{"formula": "Cu", "sg": "Fm-3m, cubic", "case": "ordered alloy with titanium at a site fraction x = 1/16 on the copper sublattice, Cu15Ti, no net charge, symmetry Im-3m, stretched along [110], other stresses zero", "xc": "r2SCAN meta-GGA", "d(Cu–Cu) (most elongated Cu–Cu bond, tensile strain ε = 0%) [angstrom]": 2.528, "d(Cu–Cu) (most elongated Cu–Cu bond, tensile strain ε = 1%) [angstrom]": 2.557, "d(Cu–Cu) (most elongated Cu–Cu bond, tensile strain ε = 2.5%) [angstrom]": 2.601, "d(Cu–Cu) (most elongated Cu–Cu bond, tensile strain ε = 5%) [angstrom]": 2.678, "d(Cu–Cu) (most elongated Cu–Cu bond, tensile strain ε = 6.2%) [angstrom]": 2.717, "d(Cu–Cu) (most elongated Cu–Cu bond, tensile strain ε = 7.5%) [angstrom]": 2.754}